Calculated properties

r2SCAN0 predicts that Na2Se2O7 [P-1] has a net magnetic moment μ of 0.00 Bohr magnetons per atom. r2SCAN+U gives GaTi3O6 [C2, No. 5] a net magnetic moment μ of 0.00 Bohr magnetons per atom. r2SCAN+U predicts that Cu3Mg2AlO8 [P4332, No. 212] has a net magnetic moment μ of 0.00 Bohr magnetons per atom. r2SCAN+rVV10 gives In5BiSe [Pm, No. 6] a net magnetic moment μ of 0.00 Bohr magnetons per atom. r2SCAN+rVV10 gives ZrCO4 [C2, No. 5] a net magnetic moment μ of 0.00 Bohr magnetons per atom. r2SCAN+rVV10 gives Al3Si4Sb3 [Imm2] a net magnetic moment μ of 0.00 Bohr magnetons per atom. r2SCAN+rVV10 predicts that Cu2Ga2TaSe5 [P1] has a net magnetic moment μ of 0.01 Bohr magnetons per atom. r2SCAN meta-GGA predicts that L12 Ni3Ge has a net magnetic moment μ of 0.00 Bohr magnetons per atom. r2SCAN meta-GGA gives VW2 [P-3m1, No. 164] a net magnetic moment μ of 0.00 Bohr magnetons per atom. r2SCAN+rVV10 predicts that Cu3Ga5P2Se6 [I-43m, No. 217] has a net magnetic moment μ of 0.00 Bohr magnetons per atom. r2SCAN meta-GGA gives Ni3Mo2N4 [R-3m, No. 166] (remark: the magnetic order is undecided) a net magnetic moment μ of 0.14 Bohr magnetons per atom. r2SCAN+rVV10 gives ZrCoNi2P [I4/mmm, No. 139] a net magnetic moment μ of 0.00 Bohr magnetons per atom. r2SCAN+rVV10 gives VHBr [Pmmn] a net magnetic moment μ of 0.00 Bohr magnetons per atom. r2SCAN meta-GGA predicts that K2Cd4MnO4(ClO4)(OH)8 [P1, No. 1] has a net magnetic moment μ of 0.00 Bohr magnetons per atom. r2SCAN meta-GGA predicts that Sr2Mg3S5 [Cmcm, No. 63] has a net magnetic moment μ of 0.00 Bohr magnetons per atom. r2SCAN+rVV10 gives V2SiSe5 [R-3m, No. 166] (remark: the magnetic order is undecided) a net magnetic moment μ of 0.50 Bohr magnetons per atom.